DFT results

Compound	System	Functional	Calculated band-gap energy [eV]	observed
t-hafnia	at 8 GPa	DFT-HSE06	6.28	HfO2 (phase not stated) at ambient pressure: band gap 5.8 eV (approximate value)